Calculated properties

Formula; Space group; Method; Remark; Compression modulus [GPa]; experiment
Al2Se5; C2/m, No. 12; SevenNet-0+D3(BJ) (machine-learned potential); -; 26; -
CuLiSc2Te4; I-42m, No. 121; optB88-vdW; -; 36; -
ordered Ga0.4Al0.6As; Cm, No. 8; PBEsol; -; 72; -
ordered Rb0.5K0.5Cl; Fm-3m, No. 225; PET-MAD-S 1.6 (machine-learned potential); -; 20; Rb0.5K0.5Cl (alloy, rock salt, Fm-3m): bulk modulus 16.9 GPa (300 K, adiabatic, from single-crystal constants, resonance)
BaIn2N2Sr; Imma, No. 74; PET-OMAD-S (machine-learned potential); -; 55; -
NiRhTa; P63/mmc, No. 194; PET-OMat-S (machine-learned potential); -; 241; -
IrMoPtW; Pmmm, No. 47; PBEsol; -; 336; -
antiperovskite BiMg3N; -; PET-MAD-S 1.6 (machine-learned potential); -; 71; -
F6PbPd; R-3, No. 148; HSE12s+SOC; doubtful: it relaxed to a cell whose proportions differ from the given one's by over 8%; 5; -
Mg2SnGeN4; Pmn21; PBEsol; -; 142; -
B2CTe; I-42d, No. 122; MACE-MPA-0 (machine-learned potential); -; 173; -
AgNi2Ta; P4/mmm, No. 123; PBEsol; -; 168; -
Ag9Pt; P4/mmm; PET-OMat-S (machine-learned potential); -; 97; -
In2Ni; Fm-3m, No. 225; SevenNet-l3i5 (machine-learned potential); -; 77; -
CsRbLi4Sb2; Pmm2; SevenNet-l3i5+D3(BJ) (machine-learned potential); doubtful: it relaxed to a cell whose proportions differ from the given one's by over 8%; 20; -
Cl4CsRb2Tl; I4/mmm, No. 139; PBEsol; -; 17; -
AlGa2MoSc2; C2/m, No. 12; PET-OMAD-S (machine-learned potential); -; 103; -
Y3BiO7; Cmcm; SevenNet-0 (machine-learned potential); -; 142; -
BiO4Sb; P1, No. 1; PBEsol; -; 82; -
Pd3Cu; P63/mmc; PBEsol; -; 195; -
Cu2RuTi6Zn3; Cmmm, No. 65; PET-OMat-S (machine-learned potential); -; 126; -
BaGa2S2Te2; Cccm, No. 66; PBEsol; -; 29; -
InNi5; C2/m, No. 12; PET-OMat-S (machine-learned potential); -; 168; -
CdHg2ZnTeS3; Cm; MACE-MPA-0 (machine-learned potential); -; 44; -
famatinite-type In0.75Ga0.25As; I-42m, No. 121; PBEsol; -; 59; -
Ga2Te2S3; C2/m; HSE06+D3(BJ); -; 28; -
CsMgBeCl5; P1; r²SCAN; -; 10; -
AuCV2; R-3m, No. 166; PBEsol; -; 213; -
Rh3W; Pm-3m, No. 221; PBEsol; -; 319; -
Ca2NNiPt; P4/mmm, No. 123; HSE06; -; 90; -
CdOSZn; Cc, No. 9; PBEsol; -; 93; -
InRu3Y4; P4/mmm, No. 123; PET-OMat-S (machine-learned potential); -; 94; -